{"formula": "Li3Pa3VSe8", "sg": "R-3m", "xc": "r2SCAN meta-GGA", "plasma frequency [eV]": 1.03, "rms Fermi velocity [×10⁵ m/s]": 1.43, "resistivity times mean free path [×10⁻¹⁶ Ω m²]": 71.1, "lowest plasma frequency [eV]": 0.77, "highest plasma frequency [eV]": 1.14, "resistivity times mean free path along best axis [×10⁻¹⁶ Ω m²]": 59.0}
{"formula": "YMg3Au4", "sg": "P4/mmm", "xc": "r2SCAN meta-GGA", "reflectance (450 nm) [%]": 70, "reflectance (550 nm) [%]": 78, "reflectance (633 nm) [%]": 82, "reflectance (650 nm) [%]": 83}
{"formula": "YCrO4", "sg": "I41/a", "xc": "r²SCAN+U shifted to the HSE06 gap", "calculated onset above band gap [eV]": 0.42, "onset of direct absorption at 10 per μm [eV]": 4.10, "direct absorption at 589 nm [per μm]": 0.00, "efficiency of an ideal solar cell 0.5 μm thick by direct absorption [%]": 6.2}
{"formula": "Ca3Al2N4", "sg": "Pnnm", "xc": "HSE06 hybrid DFT", "calculated least direct gap [eV]": 3.03, "calculated band gap with spin-orbit coupling [eV]": 2.85}
{"formula": "BaCuBi2", "sg": "P4/nmm", "xc": "r²SCAN+rVV10", "electrons per atom (filled shells, Bi 6p)": 3.9, "band centre from the Fermi level (filled shells, Bi 6p) [eV]": -2.07}
{"formula": "RaSc2(SeO3)4", "sg": "P-1", "xc": "r2SCAN meta-GGA", "energy above hull [meV/atom]": 0.0, "cohesive energy [eV/atom]": 4.81, "density [g/cm³]": 4.43, "formation energy with spin-orbit coupling [eV/atom]": -1.981}
{"formula": "MgZr2Cu2", "sg": "P42/mnm", "xc": "r2SCAN meta-GGA", "nearest neighbours (Cu–Cu) [Å]": 2.57, "nearest neighbours (Zr–Cu) [Å]": 2.69, "nearest neighbours (Mg–Cu) [Å]": 2.92}
{"formula": "CsKCeF6", "sg": "P-31c", "xc": "r²SCAN shifted to the HSE06 gap", "refractive index at long wavelengths": 1.42, "electronic permittivity": 2.01, "refractive index at 589 nm": 1.43, "birefringence at long wavelengths": 0.021, "birefringence at 589 nm": 0.023, "Abbe number": 51}
{"formula": "LaPdF6", "sg": "P-1", "xc": "r2SCAN meta-GGA", "field gradient Vzz (La) [×10²¹ V/m²]": 9.37, "field gradient's asymmetry (La)": 0.69, "quadrupole coupling size (La) [MHz]": 46.7, "highest NQR line (La) [MHz]": 9.50}
{"formula": "beta-chromium(III) arsenate", "xc": "HSE06 hybrid DFT", "calculated band gap [eV]": 3.9}
{"formula": "Pb4GdSb3O13", "sg": "R3m", "xc": "r2SCAN meta-GGA", "calculated least direct gap [eV]": 2.26, "calculated band gap with spin-orbit coupling [eV]": 1.71}
{"formula": "BaAu5In", "sg": "R-3m", "xc": "r2SCAN meta-GGA", "plasma frequency [eV]": 2.29, "rms Fermi velocity [×10⁵ m/s]": 3.87, "resistivity times mean free path [×10⁻¹⁶ Ω m²]": 41.3, "lowest plasma frequency [eV]": 2.11, "highest plasma frequency [eV]": 2.60, "resistivity times mean free path along best axis [×10⁻¹⁶ Ω m²]": 34.8}